Calculated properties

According to rev-vdW-DF2, H2O/Ru(0001) precovered with hfac at a density of 1.3 nm⁻² (1.59 nm² cell, hfac: hexafluoroacetylacetonate) has a closest O(ads)–Ru(surf) contact of 2.19 Å and an O–H bond distance in the adsorbate of 0.99 Å.